tetragonal AuCsCl3 perovskite by r²SCAN (remark: doubtful: it includes the strain energy of another functional's geometry) → heat of formation -1.26 eV/atom
Pt2AlTh (#63) by r²SCAN → cell volume per atom 20.3 Å³ per atom